Simulation summary

Hf3AgCu2 (P4/mmm) / r²SCAN / ρ 12.12 g/cm³ / avg. NN distance r_NN 2.807 angstrom / lattice constant a 3.194 angstrom / c 10.35 angstrom / Ag-site bond length averaged over the 14 nearest neighbours 3.128 angstrom
Cs2Na2CdP2 (R-3m) / r²SCAN / ρ 3.183 g/cm³ / avg. NN distance r_NN 2.909 angstrom / lattice constant a 5.311 angstrom / c 31.14 angstrom / Na-site bond length averaged over the 9 nearest neighbours 3.490 angstrom
Al3N2P (I-4m2) / r²SCAN / ρ 2.939 g/cm³ / avg. NN distance r_NN 2.001 angstrom / lattice constant a 3.375 angstrom / c 13.88 angstrom / Al-site bond length averaged over the 4 nearest neighbours 2.056 angstrom
CaZn3O4 (R-3m) / r²SCAN / ρ 5.832 g/cm³ / avg. NN distance r_NN 2.186 angstrom / lattice constant a 3.135 angstrom / c 30.13 angstrom / Ca-site bond length averaged over the 6 nearest neighbours 2.305 angstrom
ordered GeS0.5Te1.5 (Cm) / r2SCAN+D3(BJ) / ρ 4.596 g/cm³ / avg. NN distance r_NN 2.424 angstrom / lattice constant a 11.57 angstrom / unit cell dimension b 6.392 angstrom / c 6.654 angstrom / angle β between the conventional lattice vectors a and c 124.7 °
InGaAlP3 (Cm) / r²SCAN / ρ 3.824 g/cm³ / avg. NN distance r_NN 2.392 angstrom / lattice constant a 13.15 angstrom / unit cell dimension b 3.958 angstrom / c 5.618 angstrom / angle β between the conventional lattice vectors a and c 115.3 °
Ca3Pd2Au (P4/mmm) / GGA-PBEsol / ρ 6.827 g/cm³ / avg. NN distance r_NN 3.020 angstrom / lattice constant a 3.495 angstrom / c 10.56 angstrom / Pd-site bond length averaged over the 8 nearest neighbours 3.008 angstrom
HfSc3Ir2 (Fmm2) / r²SCAN / ρ 9.630 g/cm³ / avg. NN distance r_NN 2.751 angstrom / lattice constant a 5.850 angstrom / unit cell dimension b 8.931 angstrom / c 9.212 angstrom / Ir-site bond length averaged over the 10 nearest neighbours 2.805 angstrom
AuSbS (Pmn21) / GGA-PBEsol / ρ 8.240 g/cm³ / avg. NN distance r_NN 2.479 angstrom / lattice constant a 3.874 angstrom / unit cell dimension b 4.861 angstrom / Au-site bond length averaged over the 6 nearest neighbours 2.757 angstrom
Ga2Te3 (I41md) / r²SCAN / ρ 4.853 g/cm³ / avg. NN distance r_NN 2.603 angstrom / lattice constant a 7.747 angstrom / c 11.91 angstrom / mean bond length at the Te site for 2-fold coordination 2.633 angstrom [lab value: Ga2Te3 (zinc blende, F-43m): density = 5.57 g/cm³]
ZnBiTe (Pmn2_1) / r²SCAN / ρ 7.955 g/cm³ / avg. NN distance r_NN 2.793 angstrom / lattice constant a 3.991 angstrom / unit cell dimension b 6.010 angstrom / c 6.996 angstrom / Zn-site bond length averaged over the 6 nearest neighbours 2.872 angstrom
Ca2InO3F (P4/nmm) / HSE06 / ρ 4.271 g/cm³ / avg. NN distance r_NN 2.117 angstrom / lattice constant a 4.067 angstrom / c 12.32 angstrom / mean radius of the first coordination shell around the calcium site 2.337 angstrom
BeZn2Te3 (Imm2) / HSE06 / ρ 5.434 g/cm³ / avg. NN distance r_NN 2.516 angstrom / lattice constant a 4.212 angstrom / unit cell dimension b 12.65 angstrom / c 5.996 angstrom / Be-site bond length averaged over the 4 nearest neighbours 2.468 angstrom
BeZnS2 (P-4m2) / r²SCAN / ρ 3.404 g/cm³ / avg. NN distance r_NN 2.184 angstrom / lattice constant a 3.610 angstrom / c 5.186 angstrom / closest interatomic contact involving zinc 2.307 angstrom
MgCu3S2Te2 (R3m) / r²SCAN / ρ 5.013 g/cm³ / avg. NN distance r_NN 2.368 angstrom / lattice constant a 3.927 angstrom / c 39.76 angstrom / Cu-site bond length averaged over the 4 nearest neighbours 2.448 angstrom
Al4PSb3 (P3m1) / r²SCAN / ρ 3.865 g/cm³ / avg. NN distance r_NN 2.556 angstrom / lattice constant a 4.231 angstrom / c 13.97 angstrom / Al-site bond length averaged over the 4 nearest neighbours 2.603 angstrom